{"compound": "Na2SiMoN4", "space_group": "I-4, tetragonal", "method": "hybrid DFT (HSE06)", "m_e* [m₀]": 1.66}
{"compound": "RbPbTe2", "space_group": "I4/mcm, tetragonal", "method": "LAK", "density of states N(E) averaged over approximately E_F ± 0.2 eV [states/eV per atom]": 0.366}